DFT results

* LaMnRbS3 in Cmcm: r²SCAN+rVV10 mean Bader atomic volume of rubidium 28.7 Å^3, mean Bader atomic volume of lanthanum 21.1 Å^3, mean Bader atomic volume of manganese 13.6 Å^3, mean Bader atomic volume of sulfur 35.1 Å^3
* In3Ir2Mg3Pt in P-62m: r²SCAN mean Bader atomic volume of magnesium 5.7 Å^3, mean Bader atomic volume of iridium 26.5 Å^3, mean Bader atomic volume of platinum 30.4 Å^3, mean Bader atomic volume of indium 19.5 Å^3
* ScAuAl4Ge2 in R-3m: r²SCAN mean Bader atomic volume of scandium 12.5 Å^3, mean Bader atomic volume of gold 38.9 Å^3, mean Bader atomic volume of aluminum 7.9 Å^3, mean Bader atomic volume of germanium 33.9 Å^3
* AgSnSrY in F-43m: r²SCAN mean Bader atomic volume of strontium 19.2 Å^3, mean Bader atomic volume of yttrium 19.3 Å^3, mean Bader atomic volume of silver 31.7 Å^3, mean Bader atomic volume of tin 41.3 Å^3
* Au2Si3Y3 in Cmcm: r²SCAN mean Bader atomic volume of yttrium 16.0 Å^3, mean Bader atomic volume of gold 25.0 Å^3, mean Bader atomic volume of silicon 21.2 Å^3
* FFeRh in P2/m: r²SCAN mean Bader atomic volume of iron 10.0 Å^3, mean Bader atomic volume of rhodium 16.3 Å^3, mean Bader atomic volume of fluorine 10.6 Å^3
* Cl2F2KRb in I4mm: r²SCAN mean Bader atomic volume of rubidium 25.0 Å^3, mean Bader atomic volume of potassium 20.5 Å^3, mean Bader atomic volume of chlorine 28.7 Å^3, mean Bader atomic volume of fluorine 16.8 Å^3
* C14H20CuN10O8 in P-1: r²SCAN+rVV10 mean Bader atomic volume of copper 9.7 Å^3, mean Bader atomic volume of carbon 10.2 Å^3, mean Bader atomic volume of oxygen 16.7 Å^3, mean Bader atomic volume of nitrogen 9.8 Å^3, mean Bader atomic volume of hydrogen 4.7 Å^3
* C2H7N7O in P21/c: r²SCAN+rVV10 mean Bader atomic volume of carbon 4.2 Å^3, mean Bader atomic volume of hydrogen 2.6 Å^3, mean Bader atomic volume of oxygen 15.2 Å^3, mean Bader atomic volume of nitrogen 14.1 Å^3
* Cl8Rb6Sn in R-3: r²SCAN+rVV10 mean Bader atomic volume of rubidium 27.3 Å^3, mean Bader atomic volume of tin 21.9 Å^3, mean Bader atomic volume of chlorine 35.4 Å^3
* AuNTiV2 in P4/mmm: r²SCAN mean Bader atomic volume of titanium 9.4 Å^3, mean Bader atomic volume of vanadium 10.4 Å^3, mean Bader atomic volume of gold 25.3 Å^3, mean Bader atomic volume of nitrogen 10.3 Å^3
* GaMgN in P4/nmm: r²SCAN mean Bader atomic volume of magnesium 5.1 Å^3, mean Bader atomic volume of gallium 15.4 Å^3, mean Bader atomic volume of nitrogen 17.0 Å^3
* B2CIr2Np in I4/mmm: r²SCAN mean Bader atomic volume of neptunium 18.4 Å^3, mean Bader atomic volume of iridium 17.2 Å^3, mean Bader atomic volume of boron 4.8 Å^3, mean Bader atomic volume of carbon 13.5 Å^3
* Ba5TeS4 in C2/m: r²SCAN+rVV10 mean Bader atomic volume of barium 28.2 Å^3, mean Bader atomic volume of tellurium 50.7 Å^3, mean Bader atomic volume of sulfur 38.5 Å^3
* CdNiO6Te2 in P1: r²SCAN+U mean Bader atomic volume of cadmium 15.3 Å^3, mean Bader atomic volume of nickel 9.6 Å^3, mean Bader atomic volume of tellurium 16.5 Å^3, mean Bader atomic volume of oxygen 13.3 Å^3
* Al3C3Cr4Ti2 in C2/c: r²SCAN mean Bader atomic volume of titanium 9.7 Å^3, mean Bader atomic volume of chromium 11.2 Å^3, mean Bader atomic volume of aluminum 16.2 Å^3, mean Bader atomic volume of carbon 10.4 Å^3
* GaRh2Zn in Pmma: r²SCAN mean Bader atomic volume of rhodium 16.2 Å^3, mean Bader atomic volume of zinc 10.5 Å^3, mean Bader atomic volume of gallium 10.6 Å^3
* Eu2H7Rh in C2/c: r²SCAN mean Bader atomic volume of europium 19.7 Å^3, mean Bader atomic volume of rhodium 16.6 Å^3, mean Bader atomic volume of hydrogen 8.0 Å^3
* AgCaPt in Cmcm: r²SCAN mean Bader atomic volume of calcium 13.5 Å^3, mean Bader atomic volume of platinum 27.9 Å^3, mean Bader atomic volume of silver 20.8 Å^3
* CCoSi2WY2 in Cm: r²SCAN mean Bader atomic volume of yttrium 14.8 Å^3, mean Bader atomic volume of tungsten 18.4 Å^3, mean Bader atomic volume of cobalt 13.9 Å^3, mean Bader atomic volume of silicon 20.1 Å^3, mean Bader atomic volume of carbon 13.6 Å^3
* Au11Cu4Zn9 in Cmmm: r²SCAN mean Bader atomic volume of copper 12.1 Å^3, mean Bader atomic volume of gold 19.5 Å^3, mean Bader atomic volume of zinc 11.5 Å^3
* Bi2In2La in Cmcm: r²SCAN+rVV10 mean Bader atomic volume of lanthanum 24.3 Å^3, mean Bader atomic volume of indium 26.8 Å^3, mean Bader atomic volume of bismuth 34.9 Å^3
* stillwellite-type BO5PSr: r²SCAN mean Bader atomic volume of strontium 16.5 Å^3, mean Bader atomic volume of boron 1.2 Å^3, mean Bader atomic volume of phosphorus 2.8 Å^3, mean Bader atomic volume of oxygen 14.5 Å^3
* anti-bixbyite N2Zn3: r²SCAN mean Bader atomic volume of zinc 10.6 Å^3, mean Bader atomic volume of nitrogen 12.7 Å^3